Simulation summary

1. vertical HfNBr/GaS heterostructure of monolayers: r²SCAN+rVV10 with HSE06 band edges band offset CBM(HfNBr) − CBM(GaS) -0.500 eV
2. vertical PbFI/MoSTe heterostructure of monolayers: r²SCAN+rVV10 with HSE06 band edges band offset CBM(PbFI) − CBM(MoSTe) -0.899 eV
3. vertical In2Se3-tet/MgAl2Se4 heterostructure of monolayers: r²SCAN+rVV10 with HSE06 band edges band offset CBM(In2Se3-tet) − CBM(MgAl2Se4) -0.730 eV
4. vertical HfSSe/MoSe2 heterostructure of monolayers: r²SCAN+rVV10 with HSE06 band edges band offset CBM(HfSSe) − CBM(MoSe2) -0.939 eV